Computed values

Crystal, Theory, Remark, ΔE‡ from the separately adsorbed reactants [eV]
the reaction IrF* + H* → Ir* + HF* on Ir(100), rev-vdW-DF2, "this method missed its lab check; the saddle is only one stage's, and another may be higher; DFT didn't follow the whole path; the top lies below the separated reactants or products", 1.44